We ran GGA-PBEsol on Be2Cd2STe3 (space group Pmm2, no. 25) (remark: doubtful) and found that its static relative permittivity is 11.
When cadmium thioaluminate (space group P-42m, no. 111) is calculated with N12, the static relative permittivity is 8.
When chalcopyrite zinc germanium phosphide ((001) biaxial strain, ε = -0.5%) is calculated with GGA-PBEsol, the static relative permittivity is 14. Experiment gives unstrained ZnGeP2 (chalcopyrite, I-42d) a static permittivity of 11.48.
We ran LDA on LuCuO2 (space group R-3m) and found that its static relative permittivity is 11.
We ran GGA-PBEsol on Ag2CdI4 (space group I-42m) (+1.2% biaxial strain in the (100) plane) and found that its static relative permittivity is 7.
When HfTiSi2S8 (space group I-4m2, no. 119) (-2.25% strain applied along the [100] axis) is calculated with GGA-PBEsol (remark: doubtful), the static relative permittivity is 19.
We ran GGA-PBEsol on Li5AuO4 (space group C2/m) and found that its static relative permittivity is 8.
When Mg2Zn2SSe3 (space group P3m1) (+2% uniaxial strain along [11-20], other dimensions held) is calculated with GGA-PBEsol, the static relative permittivity is 9.